Calculated properties

[DFT-PBEsol] La12Co6Sn (Im-3): total magnetic moment per atom = 0.00 μB/atom
[r²SCAN+U] CuMgFeO3 (Pbca): volume per atom = 10.8 Å³ per atom
[DFT-r2SCAN] Na9Ni7Al12O36 (C2/m) (remark: the magnetic order is undecided): maximum local moment m_max = 0.89 Bohr magnetons, magnetisation μ0M = 0.02 T, magnetic energy difference ΔE = E_other − EFM (lowest-energy other order) = 0.0 meV per magnetic atom
[DFT-r2SCAN] AgAlSiS4 (I-4): density = 3.12 g/cm³, energy above the convex hull of competing phases = 7 meV/atom, crystal binding energy relative to isolated atoms = 4.12 eV atom⁻¹